Calculated properties

PtSeS (P3m1) by rev-vdW-DF2 → average DOS within approximately ±0.4 eV of the Fermi level 0.199 states/eV per atom, energy relative to the composition-weighted average of PtS2 and PtSe2 in their P-3m1 forms 12.58 meV/atom